Calculated properties

amorphous SiO2 with 4.1 F per nm², C atom (bonded to 2 N, and to Si of the surface) of intact adsorbed 1,3-dimethylimidazol-2-ylidene, coverage 0.69 per nm² by PBEsol ΔSCF on r²SCAN+rVV10 geometries (remark: not checked against measurements; one small patch, and a learned potential made the glass; the surface is metastable, as it has a lower form) => C 1s core-level shift vs. C bonded to 2 N in gas-phase 1,3-dimethylimidazol-2-ylidene 2.11 eV
hydroxylated α-Al2O3(0001) (15.3 bridging OH/nm²), C atom (in a molecule with no bond to the surface; bonded to 3 H and N; one of 2 alike) of intact adsorbed SiMe3(NMe2), at a coverage of 0.73/nm² by r²SCAN ΔSCF on r²SCAN+rVV10 geometries (remark: not checked against measurements) => C 1s core-level shift relative to C bonded to 3 H and one N in gas-phase SiMe3(NMe2) -0.74 eV, initial-state contribution to ΔE_B(C 1s), referenced to the C site with one N and 3 H neighbors in (CH3)3SiN(CH3)2(g) 0.15 eV, C 1s binding energy shift due to final-state screening (reference: carbon attached to 3 H and one N in an isolated SiMe3(NMe2) molecule) -0.89 eV
bare m-HfO2(-111) surface, C atom (bonded to 3 H and C; one of 2 alike) of intact adsorbed iPrOH, at a coverage of 0.76/nm² by r²SCAN ΔSCF on r²SCAN+rVV10 geometries (remark: not checked against measurements) => C 1s XPS binding-energy shift relative to C bonded to 3 H and C in gaseous propan-2-ol, mean over 2 such atoms -0.29 eV, initial-state part of the C 1s shift (relative to C bonded to 3 H and C in gaseous iPrOH, a mean over 2 such atoms) 0.75 eV, final-state (screening) part of the C 1s shift (relative to C bonded to 3 H and C in gaseous iPrOH, a mean over 2 such atoms) -1.04 eV
4H-carborundum, Sc–H defect pair (Sc_Si–H_i), 4H polytype, charge -2, on the Si site with 4 C at 1.88 to 1.89 Å, atom: C with 3 Si at 1.80 to 1.83 Å and 1 Sc at 2.13 Å, 2.1 Å from the defect by r²SCAN ΔSCF (remark: such values missed their lab check) => C 1s core-level shift relative to the same site in the perfect crystal -1.95 eV, C 1s BE shift referenced to the mean over C sites in the pristine host -1.97 eV, initial-state term of ΔE_B(C 1s) (defective minus perfect crystal, same site) -1.87 eV, final-state term of the C 1s CLS (referenced to the equivalent site in the defect-free bulk) -0.08 eV
SiO2/4H-SiC (polar faces), C atom (bonded to 1 N at 1.62 Å and 4 Si at 1.84 to 1.88 Å; bonded to the added N; 1.7 Å into the 4H-SiC from the interface at the Si face (0001) of 4H-SiC) at a C dangling bond (backed by three Si, a C adatom over a second-layer C) with N in place of the C (charge +2; 0.1 Å into the 4H-SiC from the interface at the Si face (0001) of 4H-SiC) in a stack by HSE06 ΔSCF (remark: atoms' shifts narrowly missed their lab check; one small model of the interface) => C 1s chemical shift relative to the same atom in the absence of the defect 3.73 eV
ruthenium (0001) bearing a complete H adlayer in the fcc positions, C atom (in CH4, which has no bond to the surface; bonded to 4 H) of reacted AlMe2(OiPr) (split into C4H10AlO (on Ru) and CH4 (with H from the slab, with no bond to the surface)), at a coverage of 0.99/nm² by RPBE ΔSCF on r²SCAN+rVV10 geometries (remark: not checked against measurements; other products may be lower; the hole is probably overscreened in this small cell) => ΔBE (C 1s, adsorbate-free surface WF added) vs. C bonded to 3 H and Al in the gas-phase DMAI monomer, AlMe2(OiPr) -0.06 eV